First-principles data

| Compound | Space group | System | Method | Remark | Result |
|---|---|---|---|---|---|
| ZnGaAsS | Pmn2_1 | - | HSE06 | - | computed least direct gap 2.01 eV |
| Ga4VO8 | C2/m | - | r²SCAN+U | the magnetic order is undecided | magnetic moment 0.08 μB/atom |
| BaGe6N8 | Imm2 | - | AFQMC on cohesion (with the RPA's size correction) | - | cohesive energy by AFQMC 4.69 eV per atom; share of the cohesive energy that comes from correlation 49.2 % |
| CsNa2PrSb2O6 | P-3 | - | r²SCAN+rVV10 | 4f moments left out | magnetic moment 0.00 μB/atom |
| NdTiGe | P4/nmm | - | PBEsol | - | bulk modulus 78 GPa |
| NaLi2BP2O8 | P-1 | - | the RPA on formation and cohesion (on r²SCAN's orbitals) | - | cohesive energy by the RPA 5.10 eV per atom; formation energy by the RPA -2.54 eV per atom |
| Pr5Fe2B6 | R-3m | - | r²SCAN | - | shear modulus 54 GPa; Young's modulus 127 GPa |
| LiCaAs | Pnma | (210) slab | r²SCAN+rVV10 | - | ionization potential 4.29 eV |